Simulation summary

compound  space group  case  functional  remark  result
Cd5SeS4  R3m  -  r2SCAN+rVV10  -  1D u_rms(Cd) at 298 K 0.144 Å; 1D u_rms(Se) at 298 K 0.136 Å; 1D u_rms(S) at 298 K 0.126 Å
NaAlF₄  Cmcm, no. 63  electrons  HSE06 + spin-orbit coupling  -  300 K Seebeck coefficient when doped to 1e+18 carriers per cubic centimeter -422 μV/K; 300 K Seebeck coefficient when doped to 1e+19 carriers per cubic centimeter -230 μV/K; 300 K Seebeck coefficient when doped to 1e+20 carriers per cubic centimeter -78 μV/K
Ca₄Mn₂O₇  Cmce, no. 64  T = 300 K  r2SCAN+U  -  frequency at 50% cumulative lattice thermal conductivity for 100 nm grains 78 cm-1; frequency at 90% cumulative lattice thermal conductivity for 100 nm grains 396 cm-1
Ba₂MgBiSb  Cmc2₁, no. 36  electrons  HSE06 + spin-orbit coupling  -  600 K Seebeck coefficient when doped to 1e+18 carriers per cubic centimeter -491 μV/K; 600 K Seebeck coefficient when doped to 1e+19 carriers per cubic centimeter -297 μV/K; 600 K Seebeck coefficient when doped to 1e+20 carriers per cubic centimeter -126 μV/K; 600 K Seebeck coefficient when doped to 1e+21 carriers per cubic centimeter -50 μV/K
Cu₂AsSeS₂  Cmc2₁, no. 36  -  r²SCAN  has imaginary modes; without LO-TO splitting  highest optical phonon frequency at Γ 315 cm-1
CaNi₄B  P6/mmm, no. 191  -  r²SCAN  -  percentage change in lattice constant a for a volume change of 1% 0.38; relative change in cell parameter c (%) for a relative volume change of 1% 0.24
ScTaO₄  Pnc2, no. 30  electrons  HSE06 + spin-orbit coupling  -  (PF/τ)_max (300 K, abs(S) ≥ 100 μV/K) 6.9 ×10¹⁰ W/(m K² s)
SrCdBi₂  I4/mmm, no. 139  -  r2SCAN + spin-orbit coupling  The undoped crystal's own electrons and holes change the coefficient by 10 μV/K or more up to 10²⁰ per cm³ at 300 K, up to 10²¹ at 600 K and up to 10²¹ at 900 K, and the second set's often at heavier doping and lower temperature too. Those values, of which some even have their sign reversed, hang on the overlap, and on giving electrons and holes the same relaxation time. r2SCAN can close a real gap. HSE06 gives these bands no gap  300 K conductivity-to-relaxation-time ratio (undoped) 84 ×10¹⁸ per Ω m s; 600 K conductivity-to-relaxation-time ratio (undoped) 110 ×10¹⁸ per Ω m s; 900 K conductivity-to-relaxation-time ratio (undoped) 130 ×10¹⁸ per Ω m s
Bi₂SeS₂  Immm, no. 71  electrons  r2SCAN + spin-orbit coupling  The undoped crystal's own electrons and holes change the coefficient by 10 μV/K or more up to 10¹⁹ per cm³ at 600 K and up to 10¹⁹ at 900 K, and the second set's often at heavier doping and lower temperature too. Those values hang on the gap, and on giving electrons and holes the same relaxation time. r2SCAN usually makes a gap too narrow. HSE06 gives these bands a gap of 0.41 eV  maximum power factor divided by relaxation time at room temperature 9.4 ×10¹⁰ W/(m K² s); maximum power factor divided by relaxation time at 600 K 25 ×10¹⁰ W/(m K² s); maximum power factor divided by relaxation time at 900 K 45 ×10¹⁰ W/(m K² s)
AgMnTeO₆  P-31c, no. 163  -  r²SCAN  has imaginary modes; may be too low, without LO-TO splitting  maximum phonon wavenumber 686 cm-1
NbVO5  Pnma  V 2p3/2 core level  HSE  -  core-level-to-VBM binding energy difference 514.17 eV
CuGaGeTe₄  I-4, no. 82  -  r2SCAN+rVV10  -  rms thermal displacement of Te atoms parallel to c at 298 K 0.109 Å; rms displacement of Te perpendicular to c at 298 K 0.110 Å
HfZr₂B₆  P6/mmm, no. 191  -  PBEsol + spin-orbit coupling  -  temperature coefficient of resistivity at room temperature 0.52 % per K; ρ(77 K) 0.29 micro-ohm cm; 8 nm wire resistivity at room temperature along the best of three axes 28 micro-ohm cm; current-weighted electron mean free path at room temperature 48 nm; Drude scattering time τ at room temperature 50 fs; electronic thermal conductivity κ_e at room temperature estimated using the Wiedemann-Franz law 150 W/m-K
Gd₄Ru₆O₁₉  I23, no. 197  -  r²SCAN  -  avg. on-site spring constant k of Gd 106 N/m; avg. on-site spring constant k of Ru 559 N/m; avg. on-site spring constant k of O 209 N/m
Li2SrTa2O7  I4/mmm  holes  HSE06 + spin-orbit coupling  -  900 K Seebeck coefficient when doped to 1e+18 carriers per cubic centimeter 834 μV/K; 900 K Seebeck coefficient when doped to 1e+19 carriers per cubic centimeter 636 μV/K; 900 K Seebeck coefficient when doped to 1e+20 carriers per cubic centimeter 438 μV/K; 900 K Seebeck coefficient when doped to 1e+21 carriers per cubic centimeter 247 μV/K
AgNiIrF6  P-31c  -  r2SCAN+U and HSE06  -  frequency of the most intense IR-active phonon 468 cm-1; I_IR of the strongest band 646 km/mol; summed IR intensity ΣI_IR 1619 km/mol; maximum polar-mode LO frequency ω_LO 538 cm-1
Sr2NI  R-3m  -  r2SCAN and r2SCAN+rVV10  -  ion-clamped dielectric constant 5.04; lattice contribution to the static dielectric constant 8.58; optical refractive index 2.24; birefringence 0.002; sub-bandgap reflectance 0.147; optical polarizability 14.6 Å³ per formula unit
YSb3O9  Cmcm  -  r²SCAN  -  maximum polar-mode LO frequency ω_LO 922 cm-1
Sr₂(SeO₄)F₂  C2/c, no. 15  holes  HSE06 + spin-orbit coupling  -  maximum power factor divided by relaxation time at room temperature 8.7 ×10¹⁰ W/(m K² s); maximum power factor divided by relaxation time at 600 K 14 ×10¹⁰ W/(m K² s); maximum power factor divided by relaxation time at 900 K 17 ×10¹⁰ W/(m K² s)
Mn₃CrO₆  R-3, no. 148  T = 300 K  r2SCAN+U  -  frequency at 50% cumulative lattice thermal conductivity for 100 nm grains 89 cm-1; frequency at 90% cumulative lattice thermal conductivity for 100 nm grains 258 cm-1
BiCdS₂Br  C2/m, no. 12  -  r²SCAN  -  maximum phonon wavenumber 307 cm-1; ω_LO,max at Γ 307 cm-1; average phonon frequency 141 cm-1; Debye temperature from the mean lattice vibrational frequency 270 K; width of the largest phonon bandgap 0 cm-1; vibrational zero-point energy 26.2 meV/atom
ZrMnP  Pnma  -  GGA-PBEsol  -  current-weighted electron mean free path at room temperature 4.0 nm; current polarization (j_maj − j_min)/(j_maj + j_min) -26 %
rock-salt MgS  Fm-3m  at 600 K  r²SCAN  -  cubic force at classical thermal amplitudes (% of harmonic) 26; % of heat-carrying phonon scattering from 4ph processes 31; wave-like tunneling share of κ_L in percent 5
SbSeI  Pnma, no. 62  T = 600 K  r2SCAN+rVV10  -  cubic force at classical thermal amplitudes (% of harmonic) 25; % of heat-carrying phonon scattering from 4ph processes 20; wave-like tunneling share of κ_L in percent 19